{"compound": "ZrTa5Mo6", "space_group": "C2/m", "method": "vdW-DF3-opt1", "electronic DOS in a window of about ±0.4 eV centered on the Fermi energy [states/eV per atom]": 0.916}
{"compound": "ZrMoO₄", "space_group": "Cmmm, No. 65", "method": "HSE06", "electronic DOS in a window of about ±0.4 eV centered on the Fermi energy [states/eV per atom]": 0.035, "spin polarization P close to the Fermi level [%]": 99.99, "maximum local spin moment [μ_B]": 1.299}
{"compound": "Pd₃Ni₃GeSi₅", "space_group": "P4mm, No. 99", "system": "neutral point defect V_Ge, supercell of 48 atoms", "method": "optPBE-vdW", "electronic DOS in a window of about ±0.4 eV centered on the Fermi energy [states/eV per atom]": 0.272}
{"compound": "Tl₂TcF₆", "space_group": "P3̄m1, No. 164", "system": "point defect Cd_Tl, site fraction 1/6", "method": "v2-sregTM", "remark": "doubtful: the average over energy may be far from the value at the Fermi level itself, and can even change the other way", "electronic DOS in a window of about ±0.4 eV centered on the Fermi energy [states/eV per atom]": 0.913}
{"compound": "MgLaPtGe2", "space_group": "I-4m2", "system": "neutral La vacancy, 25-atom cell", "method": "r2SCAN", "electronic DOS in a window of about ±0.4 eV centered on the Fermi energy [states/eV per atom]": 0.305}
{"compound": "ordered PtS₁.₅Se₀.₅", "space_group": "P3m1, No. 156", "system": "neutral point defect Cuᵢ, supercell of 36 atoms", "method": "rVV10", "electronic DOS in a window of about ±0.4 eV centered on the Fermi energy [states/eV per atom]": 0.266}
{"compound": "Ti₃MnRh₂", "space_group": "P4/mmm, No. 123", "system": "neutral point defect V_Mn, supercell of 24 atoms", "method": "HSE12s", "electronic DOS in a window of about ±0.4 eV centered on the Fermi energy [states/eV per atom]": 0.519}
{"compound": "ordered Hf₀.₅Zr₁.₅S₃", "space_group": "C2/m, No. 12", "system": "point defect Te_S (site 2 of 2), site fraction 1/18", "method": "HISS", "remark": "doubtful: the cells may differ in a second way, such as a distortion that only some of them made, so their differences needn't come from the stated change", "electronic DOS in a window of about ±0.4 eV centered on the Fermi energy [states/eV per atom]": 0.253}
{"compound": "Zr₃InCN", "space_group": "P3̄m1, No. 164", "system": "neutral point defect V_N, supercell of 36 atoms", "method": "r²SCAN+D3(BJ)-ATM", "electronic DOS in a window of about ±0.4 eV centered on the Fermi energy [states/eV per atom]": 0.360}
{"compound": "Mn₂Co₅Ni", "space_group": "Cmmm, No. 65", "system": "point defect Fe_Mn, site fraction 1/8", "method": "MS1", "electronic DOS in a window of about ±0.4 eV centered on the Fermi energy [states/eV per atom]": 0.893, "spin polarization P close to the Fermi level [%]": -6.39, "cell spin magnetic moment [μ_B]": 58.28, "maximum local spin moment [μ_B]": 3.030}
{"compound": "Ca₂Zn₃GaGe₄", "space_group": "C222, No. 21", "method": "r2SCAN", "electronic DOS in a window of about ±0.4 eV centered on the Fermi energy [states/eV per atom]": 0.198}
{"compound": "L12 TiPd₃", "space_group": "Pm3̄m, No. 221", "system": "point defect Pt_Pd, dopant: Pt, 8.33%", "method": "PBEsol", "electronic DOS in a window of about ±0.4 eV centered on the Fermi energy [states/eV per atom]": 0.833}
{"compound": "Ta2Cu3", "space_group": "I4/mmm", "system": "Ni substituting for Cu (next to 8 Cu and 4 Ta), 1 in 15", "method": "r2SCAN", "electronic DOS in a window of about ±0.4 eV centered on the Fermi energy [states/eV per atom]": 0.758}
{"compound": "Ta4N5", "space_group": "I4/m", "system": "Sb substituting for Ta, 1 in 16", "method": "r²SCAN+SOC", "electronic DOS in a window of about ±0.4 eV centered on the Fermi energy [states/eV per atom]": 0.187}
{"compound": "Cu₂InBi₂Se₂O₄", "space_group": "I4/mmm, No. 139", "system": "point defect Fe_Bi, site fraction 1/8", "method": "r2SCAN", "electronic DOS in a window of about ±0.4 eV centered on the Fermi energy [states/eV per atom]": 0.230, "spin polarization P close to the Fermi level [%]": -1.92, "cell spin magnetic moment [μ_B]": 3.039, "maximum local spin moment [μ_B]": 2.607}
{"compound": "SrMgPd₅P₂", "space_group": "P4/mmm, No. 123", "system": "point defect Se_P, site fraction 1/8", "method": "LAK", "electronic DOS in a window of about ±0.4 eV centered on the Fermi energy [states/eV per atom]": 0.325}
{"compound": "Pt₃Al", "space_group": "P4/mbm, No. 127", "method": "LDA", "electronic DOS in a window of about ±0.4 eV centered on the Fermi energy [states/eV per atom]": 0.546}
{"compound": "Ba₄PdCuZn₂", "space_group": "P6̄m2, No. 187", "system": "point defect In_Pd, site fraction 1/4", "method": "HSE06", "electronic DOS in a window of about ±0.4 eV centered on the Fermi energy [states/eV per atom]": 0.708}
{"compound": "MoP", "space_group": "Pnma, No. 62", "method": "HSE06", "electronic DOS in a window of about ±0.4 eV centered on the Fermi energy [states/eV per atom]": 0.366, "shear modulus (VRH average) [GPa]": 134.9, "Young's modulus (Voigt–Reuss–Hill average) [GPa]": 338.2, "Hill-averaged Poisson ratio": 0.253, "longitudinal acoustic velocity (polycrystalline average) [km/s]": 7.413, "aggregate shear-wave velocity VS [km/s]": 4.261}
{"compound": "Sc₂Ga₂Al", "space_group": "P4/mbm, No. 127", "method": "LDA", "electronic DOS in a window of about ±0.4 eV centered on the Fermi energy [states/eV per atom]": 0.507}
{"compound": "Ag5Al3", "space_group": "P-4m2", "system": "Ga substituting for Al (next to 8 Ag and 4 Al), 1 in 12", "method": "LAK", "electronic DOS in a window of about ±0.4 eV centered on the Fermi energy [states/eV per atom]": 0.256}
{"compound": "AgAl₅", "space_group": "P3m1, No. 156", "system": "point defect Au_Ag (site 2 of 2), site fraction 1/8", "method": "r2SCAN", "electronic DOS in a window of about ±0.4 eV centered on the Fermi energy [states/eV per atom]": 0.343}
{"compound": "AgMnTiS₄", "space_group": "Imma, No. 74", "method": "AM05", "electronic DOS in a window of about ±0.4 eV centered on the Fermi energy [states/eV per atom]": 0.500, "maximum local spin moment [μ_B]": 3.054}
{"compound": "Nb₂Pt₃S₈Se₂", "space_group": "P3̄m1, No. 164", "method": "GFN1-xTB (tight binding)", "remark": "doubtful: it relaxed to a cell whose proportions differ from the given one's by over 8%", "electronic DOS in a window of about ±0.4 eV centered on the Fermi energy [states/eV per atom]": 0.813}
{"compound": "MoPd₆Zn", "space_group": "P4/mmm, No. 123", "system": "neutral point defect V_Zn, supercell of 32 atoms", "method": "r²SCAN+SOC", "electronic DOS in a window of about ±0.4 eV centered on the Fermi energy [states/eV per atom]": 0.652}
{"compound": "In₄NPAs₂", "space_group": "P4̄2m, No. 111", "system": "neutral point defect V_As, supercell of 32 atoms", "method": "HSE12s", "electronic DOS in a window of about ±0.4 eV centered on the Fermi energy [states/eV per atom]": 0.146}
{"compound": "AgZnGa", "space_group": "I4mm, No. 107", "system": "point defect In_Zn, site fraction 1/9", "method": "SOGGA11", "electronic DOS in a window of about ±0.4 eV centered on the Fermi energy [states/eV per atom]": 0.252}
{"compound": "Cr₂Pd₉Sb", "space_group": "P4/mmm, No. 123", "system": "neutral point defect Sb_Pd (site 1 of 4), supercell of 24 atoms", "method": "AM05", "electronic DOS in a window of about ±0.4 eV centered on the Fermi energy [states/eV per atom]": 1.004, "spin polarization P close to the Fermi level [%]": 43.32, "maximum local spin moment [μ_B]": 3.009}
{"compound": "Sn₂SiGe₃", "space_group": "I4̄m2, No. 119", "system": "neutral point defect V_Ge (next to 4 Sn), supercell of 30 atoms", "method": "LDA", "electronic DOS in a window of about ±0.4 eV centered on the Fermi energy [states/eV per atom]": 0.181}
{"compound": "ordered Hf₀.₅Ti₁.₅CAs", "space_group": "P3m1, No. 156", "system": "point defect Ta_Ti (site 1 of 3), site fraction 1/12", "method": "r²SCAN+SOC", "electronic DOS in a window of about ±0.4 eV centered on the Fermi energy [states/eV per atom]": 0.505}
{"compound": "TaNb6C3N4", "space_group": "Cm", "system": "neutral B interstitial, 42-atom cell", "method": "HSE06", "electronic DOS in a window of about ±0.4 eV centered on the Fermi energy [states/eV per atom]": 0.294}
{"compound": "Au₄Cu₃Zn", "space_group": "C2/m, No. 12", "system": "point defect Pd_Cu (next to 8 Au and 4 Zn), site fraction 1/12", "method": "r2SCAN", "electronic DOS in a window of about ±0.4 eV centered on the Fermi energy [states/eV per atom]": 0.301}